Calculated properties

Within a mean-field microkinetic model on optB88-vdW//rev-vdW-DF2 (worse than guessing on published processes), thermal ALD of NiAl from Ni(EtCp)2 first and Al(C₂H₅)₃ second, on an Al-terminated NiAl(100) surface (doses: 10 Pa for 2 s then 100 Pa for 10 s, with 5 s purges) (remark: this model missed its lab check; the model has no sink for the precursor's carbon, so any that stays limits growth; the cycles deposit an excess of the co-reactant's metal, with solid Al4C3 favoured; the co-reactant alone keeps depositing its own metal; not yet steady) is found to have a net Al growth per cycle (300 °C) of 190 atoms/nm², a net Ni growth per cycle (300 °C) of 0.024 atoms/nm², a net Al growth per cycle (400 °C) of 220 atoms/nm² and a net Ni growth per cycle (400 °C) of 0.00 atoms/nm².
Within a mean-field microkinetic model on r2SCAN+rVV10//rev-vdW-DF2 (worse than guessing on published processes), thermal ALD of Ni2Al3 on Al-terminated Ni2Al3(10-11) from Ni(CH2CHCH2)2, then Al(CH3)3, then H2 (doses: 10 Pa for 2 s then 100 Pa for 10 s then 100 Pa for 10 s, with 5 s purges) (remark: this model missed its lab check; growth from the precursor alone may be false; the precursor already loosens a ligand as it lands; the model has no sink for the precursor's carbon, so any that stays limits growth; the cycles deposit an excess of the co-reactant's metal, off the film's composition, with solid C favoured; the co-reactant alone keeps depositing its own metal) is found to have a net Al growth per cycle (400 °C) of 68 atoms/nm² and a net Ni growth per cycle (400 °C) of 3.1 atoms/nm².
thermal ALD of CuAl on Al/Cu-terminated η2-CuAl(001) (axes b < c < a) from [Cu(Me-amd)]2, then Al(CH3)3 (doses: 10 Pa for 2 s then 100 Pa for 10 s, with 5 s purges, Me-amd: N,N'-dimethylacetamidinate) was studied in a mean-field microkinetic model on rev-vdW-DF2 (worse than guessing on published processes) (remark: this model missed its lab check; growth from the precursor alone may be false; the precursor already loosens a ligand as it lands; the model has no sink for the precursor's carbon, so any that stays limits growth; saturation is unsure, as dense layers rebuild the surface; self-limited growth, off the film's composition, with solid C favoured; the amount may depend on the film's assumed reach; growth that counts as self-limited may still rise with the dose), where its net Al growth per cycle (300 °C) equals 0.95 atoms/nm² and its net Cu growth per cycle (300 °C) equals 2.3 atoms/nm².
Within a mean-field microkinetic model on optB88-vdW//rev-vdW-DF2 (worse than guessing on published processes), thermal ALD of CuAl2 on Al/Cu-terminated θ-CuAl2(101) from Cu(P(CH3)3)Cp, then Al(C2H5)3 (doses: 10 Pa for 2 s then 100 Pa for 10 s, with 5 s purges) (remark: this model missed its lab check; the precursor already loosens a ligand as it lands; the model has no sink for the precursor's carbon, so any that stays limits growth; saturation is unsure, as dense layers rebuild the surface; unlimited, CVD-like growth from an endless supply of gas, off the film's composition, with solid C favoured; the amount may depend on the film's assumed reach; the co-reactant alone keeps depositing its own metal) is found to have a net Al growth per cycle (300 °C) of 230 atoms/nm², a net Cu growth per cycle (300 °C) of 38 atoms/nm², a net Al growth per cycle (400 °C) of 7400 atoms/nm² and a net Cu growth per cycle (400 °C) of 40 atoms/nm².